We ran PET-MAD-S 1.6 (machine-learned potential) on BiSbTe4 in C2/m, #12 and found that its formation energy from the elements is -0.07 eV atom⁻¹.